We ran TASK on r²SCAN geometries on germanium-doped c-BN (F-43m) (Ge on 3.12% of B sites, 2.7×10²¹ Ge atoms per cm³) (periodic dopants in the neutral charge state, lattice vectors of the r2SCAN-relaxed undoped host, spin-orbit effects omitted) (remark: the same calculation in HSE06 missed its lab check) and found that its calculated doping-induced change in the separation of the host-like conduction and valence band edges is -0.195 eV.
We ran PBEsol ΔSCF on r²SCAN+rVV10 geometries on a surface Hf atom (bonded to 6 O, and to F of the adsorbate; 0.9 Å below the adsorbate-free surface's top heavy atom; one of 2 alike) beside reacted F2 (split into 2 × F (on Hf)) on hydroxylated monoclinic HfO2(001) surface (7.6 bridging OH/nm²) (at a coverage of 0.95/nm²) (remark: its lab check passed, but had no case like this; its calibration, in a metal, may not carry over; other products may be lower; less sure for a transition metal in a compound) and found that its Hf 4f7/2 binding energy (referenced to the vacuum level of the adsorbate-free surface, calibrated to one measured line) is 20.90 eV.
When HfH3F + AlH3 → HfH4 + AlH2F (gas-phase ligand exchange) is calculated with PBE0-D3(BJ)//ωB97X-D3(BJ) (remark: not checked against measurements), the ΔH_rxn at 298 K is 67.8 kJ/mol.
When the reaction O-H* + InMe3 → O-InMe2* + CH4 (first ligand exchange) on chlorinated α-Al2O3(0001) with surface densities of 5.1 nm⁻² terminal Cl and 5.1 nm⁻² bridging OH (simulation box cross-sectional area: 1.37 nm2) is calculated with r²SCAN+rVV10, the reaction zero-point energy change ΔZPE (infinitely separated reactants to infinitely separated products) is -0.06 eV.
When the SiH3SiH2–H bond-breaking step Si2H6* → SiH3SiH2* + H* on Si-terminated NiSi2(111) with 1.7 PF3 nm⁻² preadsorbed (slab area 1.15 × 10⁻¹⁴ cm² per cell) is calculated with optB88-vdW//rev-vdW-DF2 (remark: not checked against measurements; an adsorbed state may be short-lived), the reaction energy relative to isolated adsorbed species, without coadsorbate interactions is -0.83 eV.
We ran r²SCAN on a Ga atom (bonded to 4 O; 3.92 Å from the defect) at an O vacancy (charge 0; the missing O was bonded to 2 Ga and 2 Zn; nearest metals Ga at 1.5 Å, Zn at 1.6 Å, Zn at 2.3 Å, Ga at 2.7 Å and Ga at 3.5 Å) in amorphous 1:3:6 indium-gallium-zinc oxide (remark: not checked against measurements; a learned potential made the glass; with the core hole its sign may differ) and found that its initial-state Ga 1s binding energy relative to the average for gallium in the defect-free film is -0.40 eV and its initial-state ΔBE(Ga 1s) vs. the same atom without the defect is -0.01 eV.
We ran r²SCAN with HSE06 band edges on the point defect Fe_Pb in orthorhombic PbZrO3 (site 4g (4 × O at mean 2.50 Å), optimal growth conditions for the defect, Δμ(Fe) = -0.53 eV and Δμ(Pb) = 0 eV referenced to the elements) (remark: the defect may not keep this charge in a larger cell; not checked against measurements) and found that its formation energy at the VBM for charge state +4 is -0.68 eV.
When the reaction Si-O + HF → Si-F + H-O of one molecule with one Si-O bond in amorphous CaMgSi2O6 (at one 1.67 Å bond picked as typical, with the attacked Si bonded to 4 O, and the leaving O to 2 Si and 1 Ca at angles of 88° and 111° to the bond) is calculated with r²SCAN on r²SCAN+rVV10 geometries (remark: barely checked against measurements; a learned potential made the glass; other bonds change too; probably about 0.2 eV too low, to judge by coupled cluster on molecules; the search is unsure in glasses with a metal), the ΔE‡ (relative to the separated gas molecule and glass) is 0.64 eV.
When the point defect Co_Sn in rutile SnO2 in P42/mnm (net spin moment: 3 μB for charge 0, 4 μB for charge -1, metastable defect configuration for charge 0) is calculated with HISS, the configuration-coordinate difference ΔQ between the q = 0 and q = -1 equilibrium geometries is 1.63 amu^½ Å and the peak atomic displacement for the 0/-1 charge-state pair is 0.13 Å.
When the Ta_Hf–Sr_Hf center in ordered Hf0.5Zr0.5O2 in Pc (polar orthorhombic phase, alternating Hf/Zr (001) layers, charge state 0, S = 1/2, approximately C1 symmetry) is calculated with DD-PBE0 on HSE06 geometries (remark: this charge is never the stable one), the net unpaired spin on all hafnium atoms combined is -0.02 electrons, the net unpaired spin on all oxygen atoms combined is 1.00 electrons, the net unpaired spin on all strontium atoms combined is 0.02 electrons, the net unpaired spin on all tantalum atoms combined is 0.00 electrons and the net unpaired spin on all zirconium atoms combined is -0.01 electrons.
When the band of the antisymmetric Hf-N stretch of N bonded to two C and Hf (mixed with the rock of CH3 bonded to N; symmetric N-C stretch of CH3 bonded to N; one mode per cell) at the reacting site after the step Ge-O-H* + Hf(NMe2)4 → Ge-O-Hf(NMe2)3* + HNMe2 (earlier: GeCl4 binds at O-H and loses Cl as HCl, then H2O replaces the grafted group's Cl with OH, releasing HCl (three times)) on α-cristobalite SiO2(101) with 4.9 single silanols per nm² (1.6 nm² cell) is calculated with rev-vdW-DF2 (remark: not checked against measurements; the product may have lower forms), the integrated IR absorption intensity per cell, polarised along the surface normal is 1.7 km/mol.
When an O atom (bonded to 3 Ga; 2.68 Å from the defect) (the higher in coupling of 2 such) at an O vacancy with one H 2.5 Å away (charge -1; as H on metal; the missing O was bonded to 3 Ga; the metals nearest to the vacant site are Ga at 1.1 Å, Ga at 1.6 Å, Ga at 2.5 Å, Ga at 3.1 Å and Ga at 3.4 Å) in Ga2O3 with an amorphous structure is calculated with r²SCAN (remark: such values missed their lab check; a learned potential made the glass; metals trap two of the electrons), the ¹⁷O QCC (C_Q) is 5.36 MHz and the η (EFG) is 0.59.
We ran r²SCAN ΔSCF on r²SCAN+rVV10 geometries on a Zr atom (in C9H24N3Zr; bonded to 3 N, and to 2 O of the surface) of the adsorbed product of the step O-H* + Zr(NEtMe)4 → O-Zr(NEtMe)3* + HNEtMe on amorphous Ta2O5 surface with OH at an areal density of 4.7 nm⁻² (at a coverage of 0.79/nm²) (remark: not checked against measurements; one small patch, and a learned potential made the glass; the surface is metastable, as it has a lower form; the product may have lower forms; less sure for a transition metal in a compound) and found that its core-level Zr 3d5/2 binding-energy shift (relative to Zr bonded to 4 N in gaseous Zr(NEtMe)4) is 0.16 eV, its initial-state part of the Zr 3d5/2 shift (relative to Zr bonded to 4 N in gaseous Zr(NEtMe)4) is 0.93 eV and its final-state (screening) part of the Zr 3d5/2 shift (relative to Zr bonded to 4 N in gaseous Zr(NEtMe)4) is -0.77 eV.
When Co in P63/mmc (hydrostatic tensile loading) is calculated with r²SCAN (remark: past the first instability in PBEsol), the hydrostatic stress σh (tension positive) at 8% average linear strain is 30.0 GPa, the hydrostatic stress σh (tension positive) at 10% average linear strain is 30.8 GPa, the hydrostatic stress σh (tension positive) at 12% average linear strain is 30.4 GPa, the hydrostatic stress σh (tension positive) at 14% average linear strain is 30.6 GPa, the hydrostatic stress σh (tension positive) at 16% average linear strain is 30.3 GPa and the hydrostatic stress σh (tension positive) at 18% average linear strain is 29.6 GPa.
We ran r²SCAN ΔSCF on HSE06 geometries on a C atom (bonded to 4 Si at 1.81 to 1.98 Å; 2.8 Å from the defect's centre; 1.3 Å into the 4H-SiC from the interface at the Si face (0001) of 4H-SiC) at interstitial H (charge +1; 1.5 Å into the amorphous SiO2 from the interface at the Si face (0001) of 4H-SiC) in a stack of N-incorporated SiO2 on the polar surfaces of 4H-SiC (remark: atoms' shifts narrowly missed their lab check; one small model of the interface; includes a wider rearrangement of the stack; atoms move off their sites) and found that its shift in the carbon 1s core-electron binding energy from its mean inside the pristine 4H-SiC is 1.06 eV.
We ran r²SCAN on HSE06 geometries on Ir on Zn's site in wurtzite ZnO in P63mc (charge +1, spin 1, about Cs symmetry, nucleus: O with 3 Zn at 1.96 to 1.99 Å and 1 Ir at 2.14 Å, 2.14 Å from the atom with the most spin) and found that its eQV_zz/h at the ¹⁷O nucleus is 2.24 MHz and its local spin population from Voronoi analysis is 0.204 electrons.
We ran r²SCAN on an O atom (bonded to 2 Ga and 1 Zn at 1.80 to 1.97 Å) in amorphous 2:3:1 indium-gallium-zinc oxide (quenched, defect-free, sample ID 6) (remark: such values missed their lab check; a learned potential made the glass) and found that its ¹⁷O QCC (C_Q) is 5.46 MHz and its η (EFG) is 0.20.
When the etch step (*Ge)2(*GeH)Ge(OH) + HF(g) → (*Ge)2GeF(OH) + *GeH2 (HF breaking the Ge-Ge dimer bond) on Ge(100)-(2×1), with one OH and one H on each dimer, and every OH on the same side of the row (at the Ge that starts bonded to O at 1.80, Ge at 2.44, Ge at 2.45 and Ge at 2.51 Å, whose 2.51 Å bond breaks, 1.28 nm² cell) is calculated with RPBE//r²SCAN+rVV10 (remark: r2SCAN+rVV10 missed its lab check on barriers), the E(TS) − E(adsorbed reactants) is 1.69 eV, the barrier height relative to the separated reactants is 1.20 eV and the reverse activation energy is 1.25 eV.
We ran r²SCAN on HSE06 geometries on the Al_Si–Al_Si center in beta-Si3N4 in P63/m (charge -1, spin 1/2, about Cs symmetry, nucleus: Si with 4 N at 1.69 to 1.75 Å, 4.32 Å from the atom with the most spin, mean of 2 alike) and found that its local spin population from Voronoi analysis is 0.000 electrons.
We ran PBEsol ΔSCF on r²SCAN+rVV10 geometries on a C atom (in C6H5CoO; bonded to H, 2 C and Co; one of 5 alike) of the adsorbed product of the step CoCp(CO)2 → Co(C5H5)(CO)* + CO* on TiN(100) (clean surface) (at a coverage of 0.86/nm²) (remark: its lab check passed, but had no case like this; the product may have lower forms) and found that its binding energy of the C 1s photoemission line (zero at the Fermi level, calibrated using one measured line) is 284.65 eV.
When the H_i–Sc_Si center in 4H-SiC (polytype 4H, defect charge -2, Si position with 4-fold C coordination at 1.88-1.89 Å) is calculated with r²SCAN (remark: such values missed their lab check; the frozen core may make Si's shifts 10 to 20% too large), the ΔEB(Si 2p) relative to the perfect crystal (initial state, mean of 3 atoms 2.3 Å from the defect centre) is -0.89 eV, the ΔEB(Si 2p) relative to the perfect crystal (initial state, mean of 2 atoms 3.2 Å from the defect centre) is -0.88 eV and the initial-state Si 2p core-level binding energy shift relative to the pristine crystal for an atom 3.9 Å from the defect center is -0.80 eV.
When an O atom (bonded to 1 Ga and 3 Zn; 2.80 Å from the defect) at an O vacancy (charge 0; the missing O was bonded to 1 Ga and 2 Zn; nearest metals Zn at 1.6 Å, Zn at 1.6 Å, Ga at 2.4 Å, Zn at 2.7 Å and Zn at 2.8 Å) in amorphous Ga-Zn oxide (Ga:Zn = 1:5) is calculated with r²SCAN (remark: such values missed their lab check; a learned potential made the glass), the ¹⁷O QCC (C_Q) is -2.82 MHz and the η (EFG) is 0.57.
When GaP (F-43m) with a substitutional magnesium concentration of 1.5×10²¹ cm⁻³ (6.25% of the gallium sublattice) (periodic dopants in the neutral charge state, lattice vectors of the r2SCAN-relaxed undoped host, spin-orbit effects omitted) is calculated with r²SCAN (remark: not checked against measurements), the Ec(L) − E_CBM in the undoped host is 0.186 eV, the L-valley energy shift with respect to the CB edge due to doping is -0.022 eV, the undoped-host Γ-valley offset EΓ − Ec is 0.485 eV and the change from undoped to doped in the band-edge-referenced energy of the conduction valley at k = 0 is 0.030 eV.
When ZrO2, polar orthorhombic phase (Pca21) (in-plane cell vectors of the polar phase's (011) plane scaled by +2% biaxial strain, own orientation of lowest energy) is calculated with GGA-PBEsol (remark: not checked against measurements), the energy above the polar Pca2_1 film is 0.0 meV per formula unit.
When the reaction Rh(MeCp)(chd)* → Rh(chd)* + (MeCp)* on Rh(111) precovered with 7.6 CO per nm² (1.57 nm² cell, chd: 1,3-cyclohexadiene) is calculated with harmonic transition-state theory on rev-vdW-DF2 (remark: this method missed its lab check on clean surfaces' barriers; the saddle is mainly another motion than the bond's breaking; may be too fast, as any rise to the separated fragments isn't counted), the log10 kf(200 °C) in s⁻¹ is 8.3, the log10 kf(300 °C) in s⁻¹ is 9.0 and the log10 kf(400 °C) in s⁻¹ is 9.5.
When a Ga atom (bonded to 5 O; 2.61 Å from the defect) at interstitial H (charge -1; as a hydroxyl; nearest metals Ga at 2.6 Å, Ga at 2.7 Å, Ga at 2.8 Å, Ga at 2.9 Å and Ga at 3.0 Å) in amorphous In-Ga mixed oxide with a molar In-to-Ga ratio of 1:5 is calculated with r²SCAN (remark: such values missed their lab check; a learned potential made the glass; metals trap two of the electrons, and in HSE06 such forms are almost never as stable as charge +1; includes a lasting rearrangement of the glass), the quadrupole interaction constant C_Q of the ⁷¹Ga nucleus is 12.3 MHz and the η (EFG) is 0.51.
We ran optB88-vdW//rev-vdW-DF2 on CHCCHCHCO* → CHCHCCH* + CO* on Pt(111) (remark: not checked against measurements) and found that its reaction energy relative to isolated adsorbed species, without coadsorbate interactions is -0.42 eV.
When a metal with a share of the trapped electrons at interstitial H (charge -1; with two electrons trapped on metals) in amorphous In-Zn oxide (In:Zn = 1:2) is calculated with HSE06 on r²SCAN geometries (remark: such values missed their lab check; a learned potential made the glass; most sites may ionize in a larger cell; most sites include a lasting rearrangement of the glass; most sites are probably less stable than at charge +1), the absolute ⁶⁷Zn C_Q (mean of 16 sites where that metal is Zn) is 20.2 MHz, the min abs(C_Q) of ⁶⁷Zn over 16 sites where the atom is Zn is 11.5 MHz, the highest absolute value of C_Q(⁶⁷Zn) across 16 Zn-occupied sites is 42.4 MHz and the site-to-site variation in the absolute ⁶⁷Zn quadrupole coupling constant C_Q (1σ, 16 zinc sites) is 7.3 MHz.
When an O atom (bonded to 1 Ga and 2 Zn; 2.00 Å from the defect) at interstitial H (charge -1; as a hydroxyl; nearest metals Ga at 2.3 Å, Ga at 2.5 Å, Ga at 2.5 Å, Zn at 3.0 Å and Zn at 3.5 Å) in amorphous Ga-Zn mixed oxide with a molar Ga-to-Zn ratio of 1:2 is calculated with LAK on r²SCAN geometries (remark: such values missed their lab check; a learned potential made the glass; metals trap two of the electrons, and in HSE06 such forms are almost never as stable as charge +1), the ¹⁷O QCC (C_Q) is 4.19 MHz.
We ran r²SCAN+rVV10 on interstitially incorporated H close to where an amorphous SiO2 film meets a single layer of MoS2 (0.4 Å into the monolayer MoS2 from interface 1, bonded to 1 O at charge +1, bonded to 1 H at charge -1, Fermi level at the VBM of monolayer MoS2, against H2 molecules) (remark: one site in one model; the defect moves or rebonds away from this site; its depth differs with its charge; not checked against measurements) and found that its formation energy, charge state -1 is 2.63 eV.
When the Li_i–Ga_Si center in diamond cubic Si in Fd-3m (charge 0, C3v symmetry, atom: the defect's Li, with 1 Ga and 9 Si as neighbours) is calculated with r²SCAN, the maximum eigenvalue of the atom's 3×3 on-site Hessian block (all other atoms frozen) is 4.47 eV/Å², the on-site IFC (intermediate axis, other atoms fixed) is 3.70 eV/Å² and the on-site IFC (softest axis, other atoms fixed) is 3.68 eV/Å².
When a Zn atom (bonded to 4 O; 3.96 Å from the defect) at an O vacancy (charge +2; the missing O was bonded to 2 In and 1 Zn; nearest metals In at 2.4 Å, In at 2.4 Å, Zn at 2.7 Å, Zn at 3.0 Å and Zn at 3.4 Å) in amorphous In-Zn mixed oxide with a molar In-to-Zn ratio of 1:3 is calculated with LAK on r²SCAN geometries (remark: such values missed their lab check; a learned potential made the glass), the ⁶⁷Zn quadrupolar coupling constant C_Q is -21.5 MHz.